{"compound": "Ga7AlP8", "space_group": "P-4m2", "method": "GGA-PBEsol", "average volume per atom [A^3/atom]": 20.2}
{"compound": "barium monoferrite (BaFe2S4)", "space_group": "I4/m", "system": "+0.8% biaxial strain in the (001) plane", "method": "r²SCAN", "average volume per atom [A^3/atom]": 23.2}